## Al4AsSb3 (P3m1)
DFT-LDA results
C13: 28.90 GPa
C33: 126.3 GPa
C44: 26.57 GPa
VRH Poisson's ratio: 0.266
calculated Vickers hardness (empirical relation): 4.991 GPa
longitudinal wave speed cL in a polycrystal: 4.941 km/s

## BaMgAg₂ (R3̄m)
GGA-PBEsol results
E_f: -0.24 eV atom⁻¹

## La₂AgGa₃ (Cm)
r²SCAN results
e-ph coupling constant: 0.308
electronic MFP λe (T = 300 K): 7.574 nm

## LaNi₄In (F4̄3m)
r²SCAN results
volumetric mass density: 8.922 g/cm^3
average distance from each atom to its closest neighbor: 2.643 Å
unit-cell parameter a: 7.138 Å
average distance from the Ni site to its 6 nearest neighbors: 2.524 Å